Q: What does r2SCAN+rVV10 give for a surface O atom (bonded to 3 Zr, and to Hf of the adsorbate; 0.2 Å below the adsorbate-free surface's top heavy atom) beside the adsorbed product of the step HfCl4 → HfCl3* + Cl* on clean m-ZrO2(-111) (coverage 0.75 per nm²) (remark: the product may have lower forms)?
A: The d_min(O–Zr) is 2.15 Å, the longest O–Zr bond is 2.55 Å and the O–Hf(ads) bond length is 2.01 Å.